- CuNpTe2 (space group P21/c): the free ion's multiplets free-ion μ$_{eff}$ of the f ion at 300 K 2.9 Bohr magnetons
- PrNdSb$_4$ (space group C2/m, #12): the free ion's multiplets free-ion μ$_{eff}$ of the f ion at 300 K 3.6 Bohr magnetons
- Nd$_2$NiSb$_4$ (space group P$\bar{4}$m2, #115): the free ion's multiplets free-ion μ$_{eff}$ of the f ion at 300 K 3.7 Bohr magnetons